First-principles data

| compound | space group | system | method | remark | binding energy of one added I atom [eV] |
|---|---|---|---|---|---|
| MgHg<sub>4</sub>Te<sub>5</sub> | I-4m2 | I<sub>i</sub> | r2SCAN+rVV10 | may include the filling of a band, with the framework broken | -1.17 |